{"compound": "W4Sn3MoS16", "space_group": "P-6m2", "method": "PET-MAD-S 1.6 (machine-learned potential)", "remark": "doubtful: it includes the strain energy of another functional's geometry", "energy of mixing from WMoS4 and WSnS4 in the P-6m2 structure [meV/atom]": 76.46}